NaV₈O₁₄ (Pmc2₁) was studied in DFT-r2SCAN (remark: the magnetic order is undecided), where its largest atomic magnetic moment equals 1.02 μ_B, its spontaneous magnetization equals 0.25 T, its magnitude of the spin polarization at the Fermi level equals 93 % and its energetic preference for ferromagnetism over the lowest-lying alternative ordering equals -36 meV per magnetic atom.
CaIrCu (Imma) was studied in DFT-r2SCAN, where its largest atomic magnetic moment equals 0.31 μ_B, its spontaneous magnetization equals 0.07 T, its magnitude of the spin polarization at the Fermi level equals 13 % and its energetic preference for ferromagnetism over the lowest-lying alternative ordering equals 6 meV per magnetic atom.